Simulation summary

crystal, symmetry, case, method, remark, result
sapphire (Al2O3), -, "(C_Al + Ga_Al) complex, charge 0, spin 1/2, about C1 symmetry, nucleus: O with 1 C at 1.39 Å and 3 Al at 1.97 to 2.18 Å, 1.39 Å from the atom with the most spin", HSE06, this charge is never the stable one, "isotropic ¹⁷O HFCC -14.5 MHz; axial component of the ¹⁷O hyperfine tensor, (A∥ − A_iso)/2 -13.7 MHz; ¹⁷O quadrupole coupling constant -9.09 MHz; η_EFG 0.22; integrated spin magnetization in the atom's Voronoi volume 0.067 electrons; N_s↑ − N_s↓ in the atom's PAW sphere 0.002 electrons"
monoclinic HfO2, "P21/c, No. 14", "(Ca_Hf + S_O) complex, charge -1, spin 1/2, on the O site with 3 Hf at a mean 2.08 Å, about C1 symmetry, nucleus: O with 3 Hf at 2.08 to 2.15 Å, 2.57 Å from the atom with the most spin", DD-PBE0 on HSE06 geometries, this charge is never the stable one, "isotropic ¹⁷O HFCC -7.17 MHz; axial component of the ¹⁷O hyperfine tensor, (A∥ − A_iso)/2 -5.02 MHz; integrated spin magnetization in the atom's Voronoi volume 0.029 electrons"